DFT results

Compound, Space group, Functional, Valence-band spin-splitting energy [meV], Linear spin-splitting coefficient for holes [eV Å], Energy separation of the spin-split conduction bands [meV], Conduction-band spin-splitting coefficient α [eV Å]
Cd2At3Br, Pmm2, r2SCAN + spin-orbit coupling, 0.00, 0.13, 19, 0.64
C12H22CdCl2N4S2, P-1, r2SCAN + spin-orbit coupling, 0.00, 0.00, 0.00, 0.00
C5H18B9N, P-1, r2SCAN + spin-orbit coupling, 0.00, 0.00, 0.00, 0.00
NaCeClF4, C2/m, r2SCAN + spin-orbit coupling, 0.00, 0.00, 0.00, 0.00